We ran DFT-PBE on Rb4Li2Y3H11 (I4mm, no. 107) and found that its calculated density is 2.65 g/cm³, its energy above the lowest-energy combination of other phases is 54 meV/atom, its E_coh is 2.59 eV atom⁻¹ and its N(EF) is 0.20 per eV per atom.
When Th3O2Te3Cl2 (P21/m, no. 11) is calculated with r²SCAN+rVV10, the calculated density is 7.96 g/cm³, the energy above the lowest-energy combination of other phases is 57 meV/atom and the E_coh is 6.05 eV atom⁻¹.
We ran DFT-PBE on zinc-blende FeN and found that its calculated density is 6.16 g/cm³, its energy above the lowest-energy combination of other phases is -88 meV/atom, its E_coh is 5.23 eV atom⁻¹ and its N(EF) is 0.63 per eV per atom.
When Sn3Ge2O10 (P21/c, no. 14) is calculated with DFT-r2SCAN, the calculated density is 6.79 g/cm³, the energy above the lowest-energy combination of other phases is 49 meV/atom and the E_coh is 4.86 eV atom⁻¹.
When Bi2Se2S (Pnma, no. 62) is calculated with r²SCAN+D4, the calculated density is 7.25 g/cm³ and the energy above the lowest-energy combination of other phases is 13 meV/atom.
We ran DFT-PBE on KCu2TaSe4 (Ama2, no. 40) and found that its calculated density is 5.05 g/cm³, its energy above the lowest-energy combination of other phases is 1 meV/atom and its E_coh is 4.06 eV atom⁻¹.
When Be3As2 (I41/acd) is calculated with r²SCAN+rVV10, the calculated density is 3.99 g/cm³, the energy above the lowest-energy combination of other phases is -29 meV/atom and the E_coh is 3.73 eV atom⁻¹.
We ran DFT-r2SCAN on NaVMoO6 (Cm, no. 8) and found that its calculated density is 3.82 g/cm³, its energy above the lowest-energy combination of other phases is 3 meV/atom and its E_coh is 5.47 eV atom⁻¹.
When Li2SiTeO6 (Pnn2, no. 34) is calculated with DFT-r2SCAN, the calculated density is 4.74 g/cm³, the energy above the lowest-energy combination of other phases is 48 meV/atom and the E_coh is 4.75 eV atom⁻¹.
We ran r²SCAN+rVV10 on ThGe2O6 (C2/m, no. 12) and found that its calculated density is 7.12 g/cm³, its energy above the lowest-energy combination of other phases is 70 meV/atom and its E_coh is 6.13 eV atom⁻¹.
When LiFePt3O8 (R-3m, no. 166) is calculated with DFT-r2SCAN, the calculated density is 8.25 g/cm³, the energy above the lowest-energy combination of other phases is 67 meV/atom and the E_coh is 4.51 eV atom⁻¹.
When MoIr (P4/mmm, no. 123) is calculated with DFT-r2SCAN, the calculated density is 16.22 g/cm³, the energy above the lowest-energy combination of other phases is 22 meV/atom, the E_coh is 6.69 eV atom⁻¹ and the N(EF) is 0.45 per eV per atom.